DFT results

Q: What does DD-PBE0 on HSE06 geometries give for Al on Si's site next to Si on C's site in 4H-SiC (P63mc) (4H polytype, charge 0, spin 1/2, on the quasi-cubic site of C and the quasi-cubic site of Si, about C3v symmetry, nucleus: Si with 3 Si at 2.16 to 2.17 Å and 1 Al at 2.36 Å, part of the defect and with the most spin) (remark: the isotropic part lacks core polarization)?
A: The ²⁹Si isotropic hf coupling (Axx + Ayy + Azz)/3 is -126 MHz and the anisotropic ²⁹Si hyperfine constant b (A∥ = a + 2b) is -59.9 MHz.

Task: estimate the PBE0-D3(BJ)/SMD//B3LYP-D4 with no outer waters result for the aqueous-phase ligand substitution [Cu(H2O)6]²⁺ + C5HF6O2⁻ → [Cu(C5HF6O2)(H2O)4]⁺ + 2 H2O (ligand, in any protonation state: hexafluoroacetylacetonate) (remark: the same calculation in ωB97M-V/SMD missed its lab check; the method's mean absolute error on like measurements is 10.0 log units).
Answer: log10 of the complex formation constant at 25 °C 9.1

Q: What does r²SCAN give for V_O near the interfaces of a HfO2/SiO2 bilayer on Si(001) (a-HfO2, 3.6 Å from interface 3 = 2nd SiO2/HfO2 interface, 3×Hf coordination) (remark: one site in one model; a metastable level in HSE06; not converged with the cell's size; a lower structure may be missing; the same calculation in HSE06 missed its lab check)?
A: The Et − Ev (+2/+1), Si is 0.31 eV.

Q: What does RPBE//rev-vdW-DF2 give for NH3 adsorbed on Mo(321) precovered with 1.8 acac per nm² (1.67 nm² cell, acac: acetylacetonate) (remark: the same calculation in rev-vdW-DF2 missed its lab check on clean surfaces; the layer has a lower arrangement that the search missed)?
A: The E_ads (negative if bound) is -0.72 eV.

Task: estimate the HSE result for an N vacancy with added H and F near the interface of Al2O3 on GaN(0001) (1.5 Å into the GaN from interface 1, the Ga face, (0001), of GaN against Al2O3) (remark: one site in one model; a metastable level; its depth differs with its charge; this method missed its lab check).
Answer: defect transition level (+3/+2) above EV of GaN 2.42 eV and defect transition level (+2/+1) above EV of GaN 1.31 eV

Task: estimate the DD-r2SCAN result for the Ni_i defect in monoclinic hafnium oxide (spin magnetic moments of 1 and 0 μB in charge states -1 and -2, respectively) (remark: one charge is never the lowest (negative U); a lower electronic state was found; the host also self-traps holes; such values missed their lab check).
Answer: Eem for hole capture at q = -2 (vertical, if radiative) 3.81 eV

Task: estimate the r2SCAN on HSE06 geometries result for Ag on Al's site in α-Al2O3 (R-3c) (charge -1, spin 1/2, about C1 symmetry, nucleus: Ag with 6 O at 2.02 to 2.31 Å, part of the defect and with the most spin) (remark: transition-metal guests' couplings missed their lab check; the orbital term is left out, and may be large).
Answer: isotropic ¹⁰⁷Ag hf constant 86.0 MHz and b(¹⁰⁷Ag) (A∥ = a + 2b) -32.8 MHz

Task: estimate the RPBE//rev-vdW-DF2 result for the reaction Ru(acac)2(CO)2* + O* → Ru(CH3C(O)CHC(CH2)O)(acac)(CO)2* + OH* on Ru(10-11) (acac: acetylacetonate).
Answer: Ea relative to separately adsorbed reactants 1.16 eV

Q: What does harmonic transition-state theory on r2SCAN+rVV10//rev-vdW-DF2 give for Si3H8* → SiH3SiH2SiH2* + H* on Cl-precovered, Si-terminated TaSi2(10-12) (9.2 Cl/nm²) (1.53 nm² of surface per periodic cell) (remark: the same calculation in rev-vdW-DF2 missed its lab check on clean surfaces' barriers; the layer has a lower arrangement that the search missed; the surface itself rearranges; the layer rearranges into a higher form than its reference, and a lower one may exist; may include a further rebuilding of the surface; the layer is metastable; getting through the layer probably has a higher barrier)?
A: The log10 of the reactive sticking probability at 300 °C, assuming no blocking by the layer is -11.9.

Q: What does r²SCAN give for polar orthorhombic (Pca21) ZrO2 with C on 3.12% of the anion sites and compensating vacancies on 3.12% of the O sites (stress-free, Zr32C2O60 cell, single domain, axis 1 the long one and 3 along the polarization as counted from fluorite) (remark: not checked against measurements)?
A: The elastic constant C11 is 341 GPa, the elastic constant C22 is 393 GPa, the elastic constant C33 is 393 GPa, the elastic constant C23 is 134 GPa, the elastic constant C13 is 107 GPa and the elastic constant C12 is 134 GPa.

Q: What does RPBE on rescaled r2SCAN geometries give for the H-O pair (interstitial H and interstitial O) in RuAl (Pm-3m) (CsCl type structure, 108-site supercell, 3.95 Å apart, sharing no host neighbours, H beside 2 Ru and 2 Al, O beside 2 Al) (remark: not checked against measurements)?
A: The E_bind (> 0 attractive, < 0 repulsive) is -0.029 eV.

Q: What does r²SCAN give for the Mn-O pair (Mn on Rh's site and interstitial O) in Rh (Fm-3m) (108-site supercell, 4.19 Å apart, sharing 1 host neighbour, O beside 4 Rh) (remark: not checked against measurements)?
A: The E_bind (> 0 attractive, < 0 repulsive) is 0.056 eV.

Q: What does finite-field PBEsol give for those unreacted O-H bonds that were held in place (2 per cell) around the step O-H* + O-HfCl3* → (O)2HfCl2* + HCl (earlier: HfCl4 binds at O-H and loses Cl as HCl) on Si(100)-(2×1), with one OH and one H on each dimer, and every OH on the same side of the row (1.2 nm² cell) (remark: not checked against measurements; each bond is taken as a local mode)?
A: The sum of the infrared intensities of their stretching vibrations before the step, for light polarized along the surface normal is 33 km/mol.

Task: estimate the r2SCAN+rVV10 result for the reaction SiH2* → SiH* + H* (further dissociation; following SiH4 → SiH3* + H* and then SiH3* → SiH2* + H*; the grafted Si is bonded to three Cu of the surface) on bare Cu(111) facet (cell cross-section 0.88 nm² parallel to the surface).
Answer: Bader charge on the reacting Cu atom in the transition state -0.06 e, Bader charge on the reacting Si atom in the transition state 1.04 e and Bader charge on the reacting H atom in the transition state -0.31 e

Q: What does LDA give for a Ga2SeTe bilayer of GaSe-type layers in AbbA BccB stacking, the lower layer Te-Ga-Ga-Se and the upper Se-Ga-Ga-Te from the bottom (stacking notation starts at the bottom, capitals mark anions) (remark: not checked against measurements)?
A: The d_int (distance between the layers' facing atomic planes) is 2.996 angstrom, the potential step (top vacuum minus bottom vacuum) is -19.7 mV, the interlayer C-mode frequency (rigid-layer approximation) is 14.8 cm^-1, the interlayer breathing frequency ωLB in the rigid-layer model is 24.0 cm^-1 and the atom-averaged electrostatic potential of the upper layer minus that of the lower layer is -23.4 mV.

Task: estimate the DD-PBE0 result for H_i defect in amorphous In-Ga-Sn oxide, cation ratio In:Ga:Sn = 1:1:1 (remark: a learned potential made the glass; not checked against measurements).
Answer: standard deviation over sites of the (+1/-1) transition level (only hydride configurations counted for charge -1) 0.18 eV

Task: estimate the HSE result for F on O's site next to Zn on Sn's site in rutile SnO2 (P42/mnm) (in its lowest form at each charge) (remark: not checked against measurements).
Answer: (0/−1) defect level above the top of the valence band 0.96 eV, pressure coefficient of ε(0/-1) − EV -3 meV/GPa and pressure coefficient of the depth of the (0/-1) charge transition level below the conduction band edge 58 meV/GPa

Task: estimate the PBEsol on r2SCAN+rVV10 geometries result for a proton bound to N at the 180° domain wall on (21-30) in wurtzite AlN (an IDB* with a kink every 2½ cells, whose step moves those kinks, charge +1, one defect per 123 Å² of wall) (remark: not checked against measurements; a lower path may be missing; uncorrected for its images' field, which can attract the wall).
Answer: energy barrier for the domain wall to step through the defect in the easier direction 0.896 eV, domain-wall step barrier through the defect, harder direction 0.898 eV, overall migration barrier of the domain wall past the defect in the easier direction 1.948 eV and largest overall uphill energy for the domain wall to get past the defect, harder of the two directions 2.007 eV

Q: What does r²SCAN give for an O atom (bonded to 2 In and 2 Ga; to 2 In and 1 Ga without the defect; 3.41 Å from the defect) at an O vacancy with one H 4.4 Å away (charge +1; as H on metal; the missing O was bonded to 2 Ga and 1 Zn; the metals nearest to the vacant site are Ga at 1.8 Å, Ga at 2.0 Å, Zn at 2.7 Å, Zn at 2.9 Å and Zn at 3.2 Å) in amorphous InGaZnO4 (cooled at 3 K/ps) (remark: such values missed their lab check; a learned potential made the glass)?
A: The oxygen-17 quadrupolar coupling C_Q is -2.32 MHz and the electric-field-gradient (EFG) asymmetry η is 0.79.

Task: estimate the GGA-PBEsol result for Ca/Hf co-doped SrTiO3 perovskite (1 Ca replacing Sr and 1 Hf replacing Ti per 8 f.u.) (single SQS cell clamped at its stress-free shape and volume, P1 space group, pseudocubic setting with a ≤ b ≤ c, one domain, T = 0 K) (remark: the same calculation in r2SCAN+rVV10 missed its lab check; the perovskite cell's tilts and polarity may come from its cation order; seems to include a switch that may be irreversible; the cell is polar, so this may be a frozen ferroelectric's response; omits the quantum motion that keeps real SrTiO3 non-polar).
Answer: dielectric constant along b between fields of ±1 MV/cm 203, P_ind along b (E = 1 MV/cm, stiffer sense) 8.26 μC/cm2, energy-storage density W at E = 1 MV/cm (E ∥ b, stiffer polarity) 3.68 J/cm³, P(1 MV/cm) − P(0) along the softer sense of b 27.50 μC/cm2 and charged energy density for a b-axis field of 1 MV/cm with the dielectrically softer polarity 7.02 J/cm³

Q: What does r²SCAN give for a Ga atom (bonded to 5 O; to 6 O without the defect; 2.16 Å from the defect) at an O vacancy holding two H (charge 0; as two H on metals; the missing O was bonded to 3 In and 1 Ga; nearest metals In at 2.1 Å, Ga at 2.2 Å, In at 2.3 Å, In at 2.4 Å and In at 3.3 Å) in amorphous In-Ga oxide (In:Ga = 3:1) (remark: such values missed their lab check; a learned potential made the glass)?
A: The ⁷¹Ga quadrupolar coupling constant C_Q is -16.5 MHz and the electric-field-gradient (EFG) asymmetry η is 0.79.

Task: estimate the GGA-PBEsol result for random vacancies on the Si sublattice of orthorhombic YSi (yttrium monosilicide) (No. 63) (12% Si-site defects, equivalent to 6.2 in every 100 lattice sites, spins initialized ferromagnetically) (remark: relaxed without spin).
Answer: typical Si–Si NN distance 2.48 angstrom, typical shortest Si–Y distance for each Si atom 2.91 angstrom and typical Y–Y NN distance 3.51 angstrom

Task: estimate the r2SCAN with HSE06 band edges result for the Se_O defect in hexagonal germanium dioxide (remark: such peaks were too low in GaN).
Answer: emission maximum assuming radiative electron capture by a center of charge +1 2.46 eV

Q: What does LDA give for a bilayer of GaSe-type Ga2SeTe (Te-Ga-Ga-Se from the bottom) on SnSe2 in AbC BaaB stacking (stacking written from the bottom layer up, anion sites capitalized, lattice mismatch fully accommodated by strain) (remark: not checked against measurements; rough, as the gap is nearly or fully closed)?
A: The energy relative to AbC AccA stacking is 22.83 meV per unit cell, the d_int (distance between the layers' facing atomic planes) is 3.090 angstrom, the potential step (top vacuum minus bottom vacuum) is 112.0 mV, the interlayer C-mode frequency (rigid-layer approximation) is 14.6 cm^-1 and the interlayer breathing frequency ωLB in the rigid-layer model is 25.1 cm^-1.

Task: estimate the r2SCAN+rVV10 result for one H2O molecule on free-standing graphene with a divacancy whose 4 rim atoms are replaced by N (dissociated and chemisorbed) (remark: one such state, which may not be the lowest).
Answer: displacement of the most displaced sheet atom 0.43 angstrom and total magnetic moment 0.00 Bohr magnetons

Q: What does r2SCAN on HSE06 geometries give for the C_i defect in beta-gallium oxide (No. 12) (charge +1, spin 1/2, about C1 symmetry, nucleus: Ga with 6 O at 1.92 to 2.14 Å, 4.58 Å from the atom with the most spin) (remark: this charge is never the stable one)?
A: The ⁶⁹Ga nuclear quadrupole coupling eQV_zz/h is 12.7 MHz and the net unpaired spin inside the atomic Voronoi polyhedron is 0.005 electrons.

Task: estimate the HISS result for Cr on La's site in hexagonal La2O3 (P-3m1) (net spin 1 μB at charge +2 and 2 μB at charge +1).
Answer: mass-weighted displacement ΔQ between charge states +2 and +1 2.74 amu^½ Å and largest atom displacement on changing charge state, +2/+1 0.17 angstrom

Q: What does DD-RSH-CAM give for the La_Sn defect in ordered inverse spinel zinc orthostannate (No. 91) (remark: a charge may not be stable; this method missed its lab check on levels)?
A: The FWHM at 300 K of the luminescence from electron capture by a centre of charge 0 is 0.67 eV.

Task: estimate the LC-ωPBE-D3(BJ)/SMD//B3LYP-D4 result for acidic hydrolytic cleavage of the Ge-Ge linkage in the Ge cluster model GeH(GeH3)2-GeH3 with aqueous H3O⁺ (extra explicit H2O: 3, etchant: 1 mol/L, mechanism: dissociative) (remark: this method missed its lab check; no saddle was found, so a constrained structure stands in for it).
Answer: free energy of the second transition state (formation of the Ge–O bond) relative to the isolated reactants at 25 °C 149.5 kJ mol⁻¹

Task: estimate the rev-vdW-DF2 result for an ordered monolayer of the phosphonic acid C6H2F5O3P (R-PO(OH)2 → RPO3H* + ½ H2, R = pentafluorophenyl) on bare (111)-oriented iridium surface (surface density 3.93 molecules per nm², 2 in each cell).
Answer: mean number of surface anchoring bonds 2 per molecule and average adsorbate–substrate bond length d(O–Ir) 2.20 angstrom

Task: estimate the r2SCAN+rVV10 result for an isolated GaN(0001) slab of 6 cation planes built from the P6_3mc wurtzite phase (2×2 cell, adsorbates: NH2⁻ (positive face) and H⁺ (negative face), coverage 2 per 35 Å² on each face) (remark: not checked against measurements; unsure, as the film's gap is nearly or fully closed in r2SCAN+rVV10; rough).
Answer: E(triplet) − E(singlet) 2.0 eV

Q: What does r2SCAN+rVV10 give for the removal of one surface atom as H2O(g) on initially bare bixbyite In2O3(111), after adsorbing 10.1 HCl per nm² (1.78 nm² cell) (remark: not checked against measurements; a rebuilt layer, which a real surface needn't reach; an upper bound)?
A: The E_rem, lowest value among the sites found, any ligands sourced from the surface is 1.27 eV.